Computed values

[r2SCAN+rVV10 shifted to the HSE06 gap] ordered Na0.5Li0.5AgCl2 [Pmn21, no. 31]: lowest photon energy with direct absorption coefficient α_dir ≥ 1 μm⁻¹ = 5.08 eV, computed absorption edge offset above Eg = 2.26 eV, lowest photon energy with direct absorption coefficient α_dir ≥ 10 μm⁻¹ = 5.23 eV, 589 nm absorption coefficient due to k-conserving transitions = 0.00 per μm, ideal solar conversion efficiency of a 0.5 micron thick PV cell without phonon-assisted absorption = 0.0 %
[r2SCAN+rVV10 shifted to the HSE06 gap] C10H17N3PbS2 [P-1, no. 2]: lowest photon energy with direct absorption coefficient α_dir ≥ 1 μm⁻¹ = 2.90 eV, computed absorption edge offset above Eg = 0.01 eV, lowest photon energy with direct absorption coefficient α_dir ≥ 10 μm⁻¹ = 3.24 eV, 589 nm absorption coefficient due to k-conserving transitions = 0.00 per μm, ideal solar conversion efficiency of a 0.5 micron thick PV cell without phonon-assisted absorption = 5.7 %
[r2SCAN shifted to the HSE06 gap + SOC] Pb2InTaO6 [C2/m, no. 12]: lowest photon energy with direct absorption coefficient α_dir ≥ 1 μm⁻¹ = 3.22 eV, computed absorption edge offset above Eg = 0.18 eV, lowest photon energy with direct absorption coefficient α_dir ≥ 10 μm⁻¹ = 4.04 eV, 589 nm absorption coefficient due to k-conserving transitions = 0.00 per μm, ideal solar conversion efficiency of a 0.5 micron thick PV cell without phonon-assisted absorption = 2.5 %
[r2SCAN+rVV10 shifted to the HSE06 gap] CsRb2ZnCl5 [I4/mcm, no. 140]: lowest photon energy with direct absorption coefficient α_dir ≥ 1 μm⁻¹ = 5.88 eV, computed absorption edge offset above Eg = 0.14 eV, lowest photon energy with direct absorption coefficient α_dir ≥ 10 μm⁻¹ = 6.96 eV, 589 nm absorption coefficient due to k-conserving transitions = 0.00 per μm, ideal solar conversion efficiency of a 0.5 micron thick PV cell without phonon-assisted absorption = 0.0 %
[r2SCAN shifted to the HSE06 gap] K3Mg2ZnF9 [P-3m1]: lowest photon energy with direct absorption coefficient α_dir ≥ 1 μm⁻¹ = 9.47 eV, computed absorption edge offset above Eg = 0.95 eV, lowest photon energy with direct absorption coefficient α_dir ≥ 10 μm⁻¹ = 9.78 eV, 589 nm absorption coefficient due to k-conserving transitions = 0.00 per μm, ideal solar conversion efficiency of a 0.5 micron thick PV cell without phonon-assisted absorption = 0.0 %
[r2SCAN+rVV10 shifted to the HSE06 gap] C9H14Br2O2 [P-1, no. 2]: lowest photon energy with direct absorption coefficient α_dir ≥ 1 μm⁻¹ = 6.03 eV, computed absorption edge offset above Eg = 0.01 eV, lowest photon energy with direct absorption coefficient α_dir ≥ 10 μm⁻¹ = 6.75 eV, 589 nm absorption coefficient due to k-conserving transitions = 0.00 per μm, ideal solar conversion efficiency of a 0.5 micron thick PV cell without phonon-assisted absorption = 0.0 %
[r2SCAN+rVV10 shifted to the HSE06 gap] C12H13BN8 [P21, no. 4]: lowest photon energy with direct absorption coefficient α_dir ≥ 1 μm⁻¹ = 5.23 eV, computed absorption edge offset above Eg = 0.07 eV, lowest photon energy with direct absorption coefficient α_dir ≥ 10 μm⁻¹ = 5.64 eV, 589 nm absorption coefficient due to k-conserving transitions = 0.00 per μm, ideal solar conversion efficiency of a 0.5 micron thick PV cell without phonon-assisted absorption = 0.0 %
[r2SCAN shifted to the HSE06 gap] KBa4Ti5O14F [P4/mmm]: lowest photon energy with direct absorption coefficient α_dir ≥ 1 μm⁻¹ = 3.48 eV, computed absorption edge offset above Eg = 0.92 eV, lowest photon energy with direct absorption coefficient α_dir ≥ 10 μm⁻¹ = 3.74 eV, 589 nm absorption coefficient due to k-conserving transitions = 0.00 per μm, ideal solar conversion efficiency of a 0.5 micron thick PV cell without phonon-assisted absorption = 1.4 %
[r2SCAN+U shifted to the HSE06 gap] AuCr(SO4)2 [C2/m, no. 12]: lowest photon energy with direct absorption coefficient α_dir ≥ 1 μm⁻¹ = 3.57 eV, computed absorption edge offset above Eg = 0.06 eV, lowest photon energy with direct absorption coefficient α_dir ≥ 10 μm⁻¹ = 3.65 eV, 589 nm absorption coefficient due to k-conserving transitions = 0.00 per μm, ideal solar conversion efficiency of a 0.5 micron thick PV cell without phonon-assisted absorption = 1.0 %
[r2SCAN+rVV10 shifted to the HSE06 gap] C12H9GdN2O8 [Cc, no. 9]: lowest photon energy with direct absorption coefficient α_dir ≥ 1 μm⁻¹ = 3.14 eV, computed absorption edge offset above Eg = 0.00 eV, lowest photon energy with direct absorption coefficient α_dir ≥ 10 μm⁻¹ = 3.17 eV, 589 nm absorption coefficient due to k-conserving transitions = 0.00 per μm, ideal solar conversion efficiency of a 0.5 micron thick PV cell without phonon-assisted absorption = 3.2 %
[r2SCAN shifted to the HSE06 gap] RaTa6O16 [Amm2, no. 38]: lowest photon energy with direct absorption coefficient α_dir ≥ 1 μm⁻¹ = 4.52 eV, computed absorption edge offset above Eg = 0.85 eV, lowest photon energy with direct absorption coefficient α_dir ≥ 10 μm⁻¹ = 4.75 eV, 589 nm absorption coefficient due to k-conserving transitions = 0.00 per μm, ideal solar conversion efficiency of a 0.5 micron thick PV cell without phonon-assisted absorption = 0.0 %
[r2SCAN shifted to the HSE06 gap] LiMgAl3H12 [P21/c, no. 14]: lowest photon energy with direct absorption coefficient α_dir ≥ 1 μm⁻¹ = 6.33 eV, computed absorption edge offset above Eg = 0.15 eV, lowest photon energy with direct absorption coefficient α_dir ≥ 10 μm⁻¹ = 6.54 eV, 589 nm absorption coefficient due to k-conserving transitions = 0.00 per μm, ideal solar conversion efficiency of a 0.5 micron thick PV cell without phonon-assisted absorption = 0.0 %
[r2SCAN+rVV10 shifted to the HSE06 gap] C24H32N2O4 [P-1, no. 2]: lowest photon energy with direct absorption coefficient α_dir ≥ 1 μm⁻¹ = 3.52 eV, computed absorption edge offset above Eg = 0.05 eV, lowest photon energy with direct absorption coefficient α_dir ≥ 10 μm⁻¹ = 3.58 eV, 589 nm absorption coefficient due to k-conserving transitions = 0.00 per μm, ideal solar conversion efficiency of a 0.5 micron thick PV cell without phonon-assisted absorption = 1.1 %
[r2SCAN+rVV10 shifted to the HSE06 gap] CsRb2Sb2Cl9 [P-3m1, no. 164]: lowest photon energy with direct absorption coefficient α_dir ≥ 1 μm⁻¹ = 2.97 eV, computed absorption edge offset above Eg = 0.16 eV, lowest photon energy with direct absorption coefficient α_dir ≥ 10 μm⁻¹ = 3.20 eV, 589 nm absorption coefficient due to k-conserving transitions = 0.00 per μm, ideal solar conversion efficiency of a 0.5 micron thick PV cell without phonon-assisted absorption = 4.6 %
[r2SCAN+U shifted to the HSE06 gap] CrVO3 [R3c, no. 161]: lowest photon energy with direct absorption coefficient α_dir ≥ 1 μm⁻¹ = 3.06 eV, computed absorption edge offset above Eg = 0.02 eV, lowest photon energy with direct absorption coefficient α_dir ≥ 10 μm⁻¹ = 3.90 eV, 589 nm absorption coefficient due to k-conserving transitions = 0.00 per μm, ideal solar conversion efficiency of a 0.5 micron thick PV cell without phonon-assisted absorption = 3.0 %
[r2SCAN+rVV10 shifted to the HSE06 gap] Rb2CaPbCl6 [P21/c, no. 14]: lowest photon energy with direct absorption coefficient α_dir ≥ 1 μm⁻¹ = 5.49 eV, computed absorption edge offset above Eg = 0.08 eV, lowest photon energy with direct absorption coefficient α_dir ≥ 10 μm⁻¹ = 5.59 eV, 589 nm absorption coefficient due to k-conserving transitions = 0.00 per μm, ideal solar conversion efficiency of a 0.5 micron thick PV cell without phonon-assisted absorption = 0.0 %
[r2SCAN+rVV10 shifted to the HSE06 gap] Cs3NbSe4 [Pnma]: lowest photon energy with direct absorption coefficient α_dir ≥ 1 μm⁻¹ = 3.06 eV, computed absorption edge offset above Eg = 0.11 eV, lowest photon energy with direct absorption coefficient α_dir ≥ 10 μm⁻¹ = 3.21 eV, 589 nm absorption coefficient due to k-conserving transitions = 0.00 per μm, ideal solar conversion efficiency of a 0.5 micron thick PV cell without phonon-assisted absorption = 3.8 %
[r2SCAN shifted to the HSE06 gap] BaBi2B4O10 [P21/c, no. 14]: lowest photon energy with direct absorption coefficient α_dir ≥ 1 μm⁻¹ = 4.83 eV, computed absorption edge offset above Eg = 0.13 eV, lowest photon energy with direct absorption coefficient α_dir ≥ 10 μm⁻¹ = 5.19 eV, 589 nm absorption coefficient due to k-conserving transitions = 0.00 per μm, ideal solar conversion efficiency of a 0.5 micron thick PV cell without phonon-assisted absorption = 0.0 %
[r2SCAN shifted to the HSE06 gap] MoO3 [Pnma, no. 62]: lowest photon energy with direct absorption coefficient α_dir ≥ 1 μm⁻¹ = 3.75 eV, computed absorption edge offset above Eg = 0.77 eV, lowest photon energy with direct absorption coefficient α_dir ≥ 10 μm⁻¹ = 3.88 eV, 589 nm absorption coefficient due to k-conserving transitions = 0.00 per μm, ideal solar conversion efficiency of a 0.5 micron thick PV cell without phonon-assisted absorption = 1.0 %
[r2SCAN shifted to the HSE06 gap] KAg2AlF6 [R-3, no. 148]: lowest photon energy with direct absorption coefficient α_dir ≥ 1 μm⁻¹ = 5.10 eV, computed absorption edge offset above Eg = 0.53 eV, lowest photon energy with direct absorption coefficient α_dir ≥ 10 μm⁻¹ = 7.60 eV, 589 nm absorption coefficient due to k-conserving transitions = 0.00 per μm, ideal solar conversion efficiency of a 0.5 micron thick PV cell without phonon-assisted absorption = 0.0 %
[r2SCAN shifted to the HSE06 gap] Sr3WO5Cl2 [Cmcm, no. 63]: lowest photon energy with direct absorption coefficient α_dir ≥ 1 μm⁻¹ = 5.60 eV, computed absorption edge offset above Eg = 0.47 eV, lowest photon energy with direct absorption coefficient α_dir ≥ 10 μm⁻¹ = 5.70 eV, 589 nm absorption coefficient due to k-conserving transitions = 0.00 per μm, ideal solar conversion efficiency of a 0.5 micron thick PV cell without phonon-assisted absorption = 0.0 %
[r2SCAN+rVV10 shifted to the HSE06 gap] CsDyMgCl6 [P312, no. 149] (remark: 4f levels left out): lowest photon energy with direct absorption coefficient α_dir ≥ 1 μm⁻¹ = 6.79 eV, computed absorption edge offset above Eg = 0.03 eV, lowest photon energy with direct absorption coefficient α_dir ≥ 10 μm⁻¹ = 6.91 eV, 589 nm absorption coefficient due to k-conserving transitions = 0.00 per μm, ideal solar conversion efficiency of a 0.5 micron thick PV cell without phonon-assisted absorption = 0.0 %
[r2SCAN shifted to the HSE06 gap] Tm2O2S [P-3m1, no. 164] (remark: 4f levels left out): lowest photon energy with direct absorption coefficient α_dir ≥ 1 μm⁻¹ = 4.79 eV, computed absorption edge offset above Eg = 0.61 eV, lowest photon energy with direct absorption coefficient α_dir ≥ 10 μm⁻¹ = 5.66 eV, 589 nm absorption coefficient due to k-conserving transitions = 0.00 per μm, ideal solar conversion efficiency of a 0.5 micron thick PV cell without phonon-assisted absorption = 0.0 %
[r2SCAN shifted to the HSE06 gap] CaBiTaO5 [Pbca, no. 61]: lowest photon energy with direct absorption coefficient α_dir ≥ 1 μm⁻¹ = 4.54 eV, computed absorption edge offset above Eg = 0.21 eV, lowest photon energy with direct absorption coefficient α_dir ≥ 10 μm⁻¹ = 4.98 eV, 589 nm absorption coefficient due to k-conserving transitions = 0.00 per μm, ideal solar conversion efficiency of a 0.5 micron thick PV cell without phonon-assisted absorption = 0.0 %
[r2SCAN+rVV10 shifted to the HSE06 gap] CeYBr6 [C2/m, no. 12]: lowest photon energy with direct absorption coefficient α_dir ≥ 1 μm⁻¹ = 6.16 eV, computed absorption edge offset above Eg = 1.87 eV, lowest photon energy with direct absorption coefficient α_dir ≥ 10 μm⁻¹ = 6.97 eV, 589 nm absorption coefficient due to k-conserving transitions = 0.00 per μm, ideal solar conversion efficiency of a 0.5 micron thick PV cell without phonon-assisted absorption = 0.0 %
[r2SCAN+rVV10 shifted to the HSE06 gap] GaI3 [P21/c, no. 14]: lowest photon energy with direct absorption coefficient α_dir ≥ 1 μm⁻¹ = 3.20 eV, computed absorption edge offset above Eg = 0.10 eV, lowest photon energy with direct absorption coefficient α_dir ≥ 10 μm⁻¹ = 3.52 eV, 589 nm absorption coefficient due to k-conserving transitions = 0.00 per μm, ideal solar conversion efficiency of a 0.5 micron thick PV cell without phonon-assisted absorption = 2.8 %
[r2SCAN+rVV10 shifted to the HSE06 gap] C10H20O2Si [P-1]: lowest photon energy with direct absorption coefficient α_dir ≥ 1 μm⁻¹ = 6.93 eV, computed absorption edge offset above Eg = 0.18 eV, lowest photon energy with direct absorption coefficient α_dir ≥ 10 μm⁻¹ = 8.49 eV, 589 nm absorption coefficient due to k-conserving transitions = 0.00 per μm, ideal solar conversion efficiency of a 0.5 micron thick PV cell without phonon-assisted absorption = 0.0 %
[r2SCAN shifted to the HSE06 gap] LiSc2TaO6 [R3, no. 146]: lowest photon energy with direct absorption coefficient α_dir ≥ 1 μm⁻¹ = 6.02 eV, computed absorption edge offset above Eg = 0.07 eV, lowest photon energy with direct absorption coefficient α_dir ≥ 10 μm⁻¹ = 6.04 eV, 589 nm absorption coefficient due to k-conserving transitions = 0.00 per μm, ideal solar conversion efficiency of a 0.5 micron thick PV cell without phonon-assisted absorption = 0.0 %
[r2SCAN shifted to the HSE06 gap] In2WO6 [Pnnm, no. 58]: lowest photon energy with direct absorption coefficient α_dir ≥ 1 μm⁻¹ = 4.12 eV, computed absorption edge offset above Eg = 0.22 eV, lowest photon energy with direct absorption coefficient α_dir ≥ 10 μm⁻¹ = 4.45 eV, 589 nm absorption coefficient due to k-conserving transitions = 0.00 per μm, ideal solar conversion efficiency of a 0.5 micron thick PV cell without phonon-assisted absorption = 0.0 %
[r2SCAN+rVV10 shifted to the HSE06 gap] KAgSc2Br8 [P2/m]: lowest photon energy with direct absorption coefficient α_dir ≥ 1 μm⁻¹ = 3.74 eV, computed absorption edge offset above Eg = 0.57 eV, lowest photon energy with direct absorption coefficient α_dir ≥ 10 μm⁻¹ = 3.82 eV, 589 nm absorption coefficient due to k-conserving transitions = 0.00 per μm, ideal solar conversion efficiency of a 0.5 micron thick PV cell without phonon-assisted absorption = 0.9 %
[r2SCAN shifted to the HSE06 gap + SOC] KPbIF2 [Cmcm, no. 63]: lowest photon energy with direct absorption coefficient α_dir ≥ 1 μm⁻¹ = 3.76 eV, computed absorption edge offset above Eg = 0.15 eV, lowest photon energy with direct absorption coefficient α_dir ≥ 10 μm⁻¹ = 3.99 eV, 589 nm absorption coefficient due to k-conserving transitions = 0.00 per μm, ideal solar conversion efficiency of a 0.5 micron thick PV cell without phonon-assisted absorption = 0.4 %
[r2SCAN+rVV10 shifted to the HSE06 gap] C14H12Co3N2O12 [P-1, no. 2]: lowest photon energy with direct absorption coefficient α_dir ≥ 1 μm⁻¹ = 3.59 eV, computed absorption edge offset above Eg = 0.09 eV, lowest photon energy with direct absorption coefficient α_dir ≥ 10 μm⁻¹ = 4.34 eV, 589 nm absorption coefficient due to k-conserving transitions = 0.00 per μm, ideal solar conversion efficiency of a 0.5 micron thick PV cell without phonon-assisted absorption = 0.9 %